- Zr2TiS3Se3 (space group P3m1): optB88-vdW (remark: doubtful: the gap is so narrow that the bands may be inverted) mean electron mass 0.81 m_e
- α-plumbous oxide (space group No. 129): LDA (VWN) mean electron mass 0.31 m_e
- Ge2Ga2O5 (space group No. 164): rev-vdW-DF2 mean electron mass 0.97 m_e
- 3C-carborundum (space group No. 216), +3% biaxial strain parallel to (111): GLLB-SC mean electron mass 0.31 m_e; vs observed: unstrained SiC (zincblende, F-43m): electron mass = 0.31 m_e
- Ga2Al3P3As2 (space group Cm), -1.5% biaxial strain in the (100) plane: LDA mean electron mass 0.34 m_e
- rutile-type calcium dibromide, -2% uniaxial deformation along [110]: PBEsol mean electron mass 0.69 m_e
- YGaAl2N4 (space group No. 111): r2SCAN mean electron mass 0.25 m_e
- ordered GaAs0.5P0.5 (space group No. 156): rSCAN mean electron mass 0.20 m_e
- ZrGe3Si2N8 (space group C2), -1.5% biaxial strain in the (001) plane: PBEsol mean electron mass 0.37 m_e
- ordered W0.75Mo0.25Se2 (space group No. 44), ε_biax = +1% in the (001) plane, all other strains zero: PBE+D3(BJ) (remark: doubtful) mean electron mass 0.52 m_e
- ordered In0.5Sc0.25Al0.25N (space group No. 6), +1% biaxial strain parallel to (100): PBEsol mean electron mass 0.15 m_e
- CdSnO2 (space group P4/nmm): rev-vdW-DF2 mean electron mass 0.55 m_e
- Li5AgCl6 (space group P-3m1): WC mean electron mass 0.72 m_e
- PbCdSSe (space group No. 25): r2SCAN mean electron mass 0.45 m_e
- CdB2I8 (space group No. 164): vdW-DF mean electron mass 0.71 m_e
- Ga2AlBAs4 (space group No. 6), +0.75% uniaxial deformation along [100]: revPBE+D3(BJ) mean electron mass 0.20 m_e